[SevenNet-l3i5 (machine-learned potential)] Sc₁₃Ag₁₃S₂O₂₄ (R-3, no. 148), middle dopant–dopant configuration: defect–defect interaction energy (negative if attractive) = 1.156 eV
[optB88-vdW] Sr₂Pd₂Al (Fdd2, no. 43), (100) slab, film thickness 7.7 Å: vacuum work function = 3.03 eV
[r2SCAN] TiNbCSn (P-6m2), Pb substituting for Sn (next to 6 Nb and 6 Sn), 1 in 8: cell parameter a = 3.183 Å, c-axis lattice parameter = 14.02 Å, mean dopant–neighbour distance over the 12 closest atoms = 3.097 Å, volume change per atom = 0.542 %
[HSE06] IrCo₄Al₅ (P4/mmm, no. 123), (110) slab, film thickness 6.1 Å: density of states within about 0.2 eV of the Fermi energy = 0.379 states/eV per atom
[HSE06] Ag₂AlTe₃ (Cc, no. 9), neutral Te vacancy defect (site 3 of 3), relative to the pure elements, supercell of 36 atoms (remark: doubtful: it includes the strain energy of another functional's geometry): E_f = 1.01 eV
[PBEsol] La4N2O (R-3m), (11-20) surface, 7.2 Å film: surface energy γ = 1.04 J m-2
[PBEsol] Ag₄Sn₂Se₅ (P-1, no. 2), Se-site S (next to 6 Sn), 1 in every 15 substituted: density of states within about 0.4 eV of the Fermi energy = 0.452 states/eV per atom
[HSE06] SrOs₂O₆ (P-31m, no. 162), (10-11) slab, film thickness 6.8 Å: E_vac − E_VBM = 4.57 eV
[r2SCAN] Ba5Nb4O15 (P-3m1), Pd substituting for Nb (3-fold site), 1 in 4: total magnetic moment per cell = 1 μB, largest atomic spin magnetic moment = 0.253 μB
[PBEsol] Mn₂Co₂SiGe (P-6m2, no. 187), (11-20) slab, film thickness 4.0 Å: mean nearest-neighbour distance = 2.427 Å, film thickness (nucleus to nucleus) = 2.469 Å, minimum interatomic distance = 2.374 Å
[PBEsol] CaO₃ (Aea2, no. 41) (remark: without LO-TO splitting): highest optical phonon frequency at Γ = 922 cm⁻¹
[PBEsol] Mg₄Zn₄SeTe₇ (Pmm2, no. 25) (remark: doubtful): static dielectric constant ε0 = 9.7